Simulation summary

Mg2NbRh3 (P-3m1) by r²SCAN => spectral reflectance R(λ) at 450 nm 52 %, spectral reflectance R(λ) at 550 nm 52 %, spectral reflectance R(λ) at 633 nm 50 %, spectral reflectance R(λ) at 650 nm 50 %
orthorhombic BaAu3In2 (Cmcm, #63) by r²SCAN => size of the In NMR quadrupolar coupling C_Q 145 MHz, frequency of the uppermost In NQR line 23.8 MHz